NbVSe4 (space group C2/m) was studied in rVV10, where its cell volume per atom equals 22.2 Å³ per atom.

hexagonal ScZr3In3(0001) (space group #176) (4.9 Å thick layer) was studied in r²SCAN+rVV10, where its E_vac − EF equals 4.10 eV.